{"formula": "TiIr2", "sg": "Cmmm", "xc": "RPA@r2SCAN", "formation energy from the elements [eV/atom]": -0.79}
{"formula": "orthorhombic TaTi2N3", "sg": "Immm", "xc": "HSE06", "formation energy from the elements [eV/atom]": -1.56}
{"formula": "trigonal ZnHgCaS3", "sg": "P3m1", "xc": "PBEsol", "formation energy from the elements [eV/atom]": -0.88}
{"formula": "orthorhombic In2BAl2Sb5", "sg": "Imm2", "xc": "r2SCAN+SOC", "formation energy from the elements [eV/atom]": -0.04}
{"formula": "Sc2AlC", "sg": "P63/mmc", "xc": "r²SCAN", "formation energy from the elements [eV/atom]": -0.57}
{"formula": "Y2AlInI8", "sg": "P-1", "xc": "optB86b-vdW", "remark": "doubtful: it includes the strain energy of another functional's geometry", "formation energy from the elements [eV/atom]": -1.35}
{"formula": "tetragonal InBN2", "sg": "P-4m2", "xc": "BLYP", "remark": "doubtful: it includes the strain energy of another functional's geometry", "formation energy from the elements [eV/atom]": -0.02}
{"formula": "orthorhombic GaAlBaPo4", "sg": "I222", "xc": "MS0", "remark": "doubtful: it includes the strain energy of another functional's geometry", "formation energy from the elements [eV/atom]": -0.59}
{"formula": "PbS2", "sg": "I4/mcm", "xc": "TPSS", "formation energy from the elements [eV/atom]": -0.35}
{"formula": "tetragonal In6Ir", "sg": "P4/mmm", "xc": "r2SCAN+D3(BJ)", "formation energy from the elements [eV/atom]": -0.07}
{"formula": "Ta2WIr", "sg": "Fm-3m", "xc": "r²SCAN", "formation energy from the elements [eV/atom]": -0.35}
{"formula": "cubic IrZnNaH6", "sg": "F-43m", "xc": "LDA", "remark": "doubtful: it includes the strain energy of another functional's geometry", "formation energy from the elements [eV/atom]": -0.27}